1. manganese gallium molybdenum oxide (MnGa$_{2}$MoO$_{6}$) (C2/c): r2SCAN+U shifted to the HSE06 gap refractive index in the long-wavelength limit 2.07, optical dielectric constant 4.28, index of refraction at 589 nm 2.26, static electronic birefringence 0.188, birefringence at a wavelength of 589 nm 0.487, photon energy hν at the 1 per micron onset of direct absorption 2.03 eV
2. intermetallic Sc$_{11}$Mg$_{9}$Co$_{4}$ (Cmmm): r²SCAN plasma energy 2.53 eV, √⟨v_F²⟩ 2.73 ×10⁵ m/s, ρ·λ 23.4 ×10⁻¹⁶ Ω m², minimum plasma frequency 2.27 eV, maximum plasma frequency 2.94 eV, best-axis ρλ 17.8 ×10⁻¹⁶ Ω m²